At the rev-vdW-DF2 level, an ordered monolayer of the sulfonic acid C4H10O3S (R-SO3H → RSO3* + ½ H2, R = butyl) on clean Ru(0001) single-crystal surface (molecular coverage 3.17 nm⁻², 1 per periodic cell) (remark: not checked against measurements) shows an average reaction energy per adsorbate (uncoated surface and gas as reference, negative = favourable) of -2.05 eV, a reaction energy per unit area relative to the uncoated surface and gas-phase molecules (negative = favorable) of -6.5 eV/nm² and a work function of the unfunctionalized surface of 5.38 eV.